Task: estimate the r²SCAN+SOC result for cubic TaIn (space group No. 198).
Answer: electronic density of states near the Fermi level (within about 0.2 eV) 0.762 states/eV per atom

Q: What does HSE06 give for orthorhombic Zr4CN3 (space group No. 47)?
A: The V/N is 12.1 A^3/atom.

Q: What does r2SCAN give for orthorhombic ScGeSe3 (space group No. 36) (+1% biaxial strain in the (010) plane)?
A: The calculated bandgap energy is 0.00 eV.

Task: estimate the revTPSS result for BaRuIrGe2 (space group I-4m2).
Answer: calculated bandgap energy 0.00 eV

Q: What does PBEsol give for orthorhombic ordered Na0.25Li0.75Cl (space group No. 44)?
A: The V/N is 21.1 A^3/atom.

Task: estimate the r2SCAN result for trigonal Ti6N (space group No. 162).
Answer: a-axis lattice constant 5.115 Å, c lattice constant 4.752 Å, ρ_calc 4.646 g/cc and average distance from each atom to its closest neighbor 2.075 Å

Task: estimate the MACE-MPA-0 (machine-learned potential) result for orthorhombic TaPd2 (space group No. 63) (+1.6% biaxial strain in the (001) plane) (remark: doubtful; without LO-TO splitting).
Answer: maximum zone-center phonon frequency (no LO-TO splitting) 196 cm⁻¹

Q: What does SevenNet-0 (machine-learned potential) give for trigonal CsZnBiBr6 (space group No. 149)?
A: The bulk elastic modulus is 12 GPa.

Q: What does HSE06 give for tetragonal RbInF2Cl2 (space group No. 123)?
A: The heat of formation is -2.18 eV/atom.

Q: What does PBEsol give for tetragonal LaCuMnGe2 (space group No. 119) (remark: without LO-TO splitting)?
A: The maximum zone-center phonon frequency (no LO-TO splitting) is 255 cm⁻¹.

Q: What does PBEsol give for orthorhombic SrZrO3 (space group No. 62)?
A: The orientationally averaged electronic relative permittivity εr,∞ is 4.667 and the static refractive index n(0) averaged over directions is 2.160.

Q: What does SevenNet-l3i5 (machine-learned potential) give for BeZnGe2Sb4 (space group I-4)?
A: The bulk elastic modulus is 39 GPa.

Q: What does r²SCAN+D3(BJ) give for trigonal ordered W0.5Mo0.5S1.5Se0.5 (space group No. 156)?
A: The V/N is 18.5 A^3/atom.

Q: What does PET-OMAD-S (machine-learned potential) give for tetragonal AgCuInGaTe4 (space group No. 82)?
A: The V/N is 29.9 A^3/atom.

Q: What does PBEsol give for low cristobalite (SiO2) (+1% biaxial strain in the (110) plane)?
A: The strain-induced change in total energy is 0.373 meV/atom and the average in-plane stress (tensile positive) is 0.398 GPa.

Q: What does AM05 give for Zr2C (space group R-3m)?
A: The electronic density of states near the Fermi level (within about 0.2 eV) is 0.494 states/eV per atom and the average band velocity magnitude at EF is 4.028 10⁵ m/s.